Calculated properties

Within r²SCAN+rVV10, amorphous Sb32As27Te27Se14 (remark: a learned potential made the glass) is found to have a dens. of 5.560 g/cm^3, a Young modulus of 23.9 GPa, an average coordination number of 2.75, a mean bond length of 2.720 Å and a per-atom formation energy of 0.0204 eV/atom. amorphous Al43Hf30Si27 oxide was studied in r²SCAN+rVV10 (remark: a learned potential made the glass), where its dens. equals 4.972 g/cm^3, its Young modulus equals 124 GPa, its average coordination number of the cations equals 4.93, its mean bond length equals 1.883 Å and its per-atom formation energy equals -3.27 eV/atom. a-Ag0.2Ga0.13Se0.67 was studied in r²SCAN+rVV10 (remark: a learned potential made the glass), where its dens. equals 5.530 g/cm^3, its Young modulus equals 27.8 GPa, its average coordination number equals 3.51, its mean bond length equals 2.568 Å and its per-atom formation energy equals -0.176 eV/atom. Within r²SCAN with HSE06's shift, a-Ge0.48Sb0.17Se0.27S0.08 (remark: a learned potential made the glass; this method failed a lab check: Tauc gap, between like materials) is found to have a calculated optical band gap (Tauc) of 0.452 eV.